Calculated properties

With r²SCAN+U, we obtain for NiMn2F6 in R3 a net moment of 0.89 μB per atom.
With DFT (r2SCAN), we obtain for ZnFe2TcO6 in R3 a calculated least direct gap of 1.01 eV.
With DFT (r2SCAN), we obtain for LiMoB4 in P6/mmm an energy above competing phases of 27 meV/atom.
Calculations on ZrVGe in I4/mmm with DFT (r2SCAN) yield a largest atomic moment of 1.26 μB, a magnetisation of 0.00 T, a size of the spin polarisation at Fermi level of 0.0 % and a lead of parallel spins over the best other order of -48.9 meV per magnetic atom.